Calculations on FeRh5 in #65 with r²SCAN yield an elastic constant (C11) of 378 GPa, an elastic constant (C12) of 191 GPa, an elastic constant (C13) of 200 GPa, an elastic constant (C22) of 374 GPa, an elastic constant (C23) of 191 GPa and an elastic constant (C33) of 379 GPa. Calculations on Bi3SbTe6 in #11 with r2SCAN+rVV10 yield an elastic constant (C11) of 41.7 GPa, an elastic constant (C12) of 16.4 GPa, an elastic constant (C13) of 22.0 GPa, an elastic constant (C22) of 60.2 GPa, an elastic constant (C23) of 15.3 GPa and an elastic constant (C33) of 31.5 GPa.